Calculated properties

RPBE//r2SCAN+rVV10 gives the reaction O-H* + O-Zr(C5H5)(NMe2)2* → (O)2Zr(C5H5)(NMe2)* + HNMe2 (later ligand exchange; following O-H* + ZrCp(NMe2)3 → O-Zr(C5H5)(NMe2)2* + HNMe2; the grafted Zr is bonded to two O and one OH of the surface) on hydroxylated monoclinic ZrO2 (001) with a bridging OH density of 7.5 nm⁻² (1.07 nm² cell) (remark: not checked against measurements) a reaction energy to the separated products of -1.32 eV, a reaction energy to the infinitely separated products, at the most favorable site found of -1.52 eV, an energy of reaction to the adsorbed products, without desorption of -1.44 eV and a desorption energy of the gas-phase product of 0.12 eV.

r2SCAN ΔSCF on r2SCAN+rVV10 geometries gives an N atom (bonded to 2 H and C, and to La of the surface; donating 2 H bonds to O) of intact adsorbed aniline on hydroxylated h-La2O3(0001) with 10.0 OH nm⁻² (coverage 0.83 per nm²) (remark: its lab check passed, but had no case like this; one of several forms of this termination; the surface is metastable, as it has a lower form; a bond of the surface opens; a little less sure, as it converged slowly) a BE(N 1s) relative to E_vac of the surface prior to adsorption (single-line experimental calibration) of 403.28 eV.

ωB97M-V/SMD//B3LYP-D4 predicts that the second transition state of the Si-N bond-breaking wet-etch reaction of Si(OH)3-NHSiH3 (SiN_x cluster model) with aqueous HF2⁻ (no further explicit waters, etchant at 1 mol/L, associative path; at this point: H transfer) has a Wiberg bond order (WBO) of the silicon–nitrogen bond to the leaving group of 0.54, an IAO charge on the central Si atom of 1.89 e and an IAO charge on the leaving N of -1.04 e.

r2SCAN on HSE06 geometries predicts that a Cr dopant on a Si site (Cr_Si) in sinoite (Si2N2O) (charge +1, spin 1/2, about C1 symmetry, nucleus: Cr with 1 O at 1.70 Å and 3 N at 1.75 to 1.77 Å, part of the defect and with the most spin) (remark: not checked against measurements) has a nuclear quadrupole coupling e²qQ/h of ⁵³Cr of -19.0 MHz.